## a-Zr<sub>76</sub>Ni<sub>24</sub>
r²SCAN results
remark: a learned potential made the glass; not converged
Seebeck coefficient (300 K): 1.5 μV K⁻¹

## amorphous Ni50Mo32W18
r²SCAN results
remark: a learned potential made the glass; some cells are partly ordered; not converged
Seebeck coefficient (300 K): 2.0 μV K⁻¹

## amorphous Sn49In34Mg17 oxide
r2SCAN+rVV10 results
remark: a learned potential made the glass
electronic dielectric constant ε<sub>el</sub>: 4.13
static relative permittivity: 14.7

## melt-quenched amorphous (Ga<sub>2</sub>O<sub>3</sub>)<sub>0.835</sub>(GeO<sub>2</sub>)<sub>0.165</sub>
r²SCAN results
remark: a learned potential made the glass
static relative permittivity: 11.393

## melt-quenched amorphous (SnO<sub>2</sub>)<sub>0.456</sub>(ZnO)<sub>0.433</sub>(Ga<sub>2</sub>O<sub>3</sub>)<sub>0.111</sub>
r2SCAN+rVV10 results
remark: a learned potential made the glass
electronic dielectric constant ε<sub>el</sub>: 4.11
static relative permittivity: 14.9

## melt-quenched amorphous Si<sub>42.86</sub>N<sub>57.14</sub> (at.%), Y<sub>Si</sub> defect, site-averaged
HSE results
remark: this method missed its lab check in oxides; a learned potential made the glass; only 3 of 6 sites gave a value
ε<sub>vert</sub>(0→-1) − E<sub>VBM</sub>: 1.81 eV
E<sub>CBM</sub> − ε<sub>vert</sub>(0→-1): 2.42 eV

## amorphous Zr54Ca46
r²SCAN results
remark: a learned potential made the glass; the alloy has partly unmixed
Kubo–Greenwood ρ<sub>dc</sub> at 300 K: 169 uOhm cm

## melt-quenched amorphous (TiO<sub>2</sub>)<sub>0.773</sub>(Al<sub>2</sub>O<sub>3</sub>)<sub>0.147</sub>(La<sub>2</sub>O<sub>3</sub>)<sub>0.08</sub>
r2SCAN+rVV10 results
remark: a learned potential made the glass; this method failed its lab check; its conductivities tend to be low
κ<sub>AF</sub>(300 K): 1.10 W/(m K)
D<sub>th</sub> at 300 K: 0.433 mm²/s